Calculations on the point defect Cu(Fe) in rhombohedral Ba3FeO4 (space group R-3c) (1 in 4) with r2SCAN+rVV10 yield a net μ_spin per cell of 13 μ_B and a maximum spin magnetic moment on a single atom of 3.219 μ_B.
Calculations on the point defect Pb(In) (12-fold site) in trigonal Ca3In4Ge2 (space group P31m) (1 in 12) with r2SCAN+rVV10 yield a near-Fermi-level density of states (DOS, window half-width ≈ 0.4 eV) of 0.339 states/eV per atom.